First-principles data

- Hf₂ZrZn₃Al₆ [C2/m]: HSE06 hybrid DFT B0 111 GPa